According to r2SCAN+rVV10, an m-ZrO₂ (-111) slab in vacuum (P21/c, 6 cation layers) (adsorbate-free, 2 In substituted for Zr and 1 O removed per 44 Å² cell, In one cation layer below the outermost) (remark: not checked against measurements; includes a move of the O vacancy to the surface) has an effective coordination number averaged over In sites of 6.45, an average In bond length of 2.216 Å, a mean QTAIM charge of In of 2.00 e, a minimum distance between indium atoms of 3.36 Å, a nearest oxygen vacancy–indium distance of 4.74 Å and an average change in host bond vectors far from the dopant sites of 0.06 Å.